PBEsol run on monoclinic lanthanum tantalate in P2/c, No. 13 finished: mean distance from La to its 8 nearest neighbours = 2.492 Å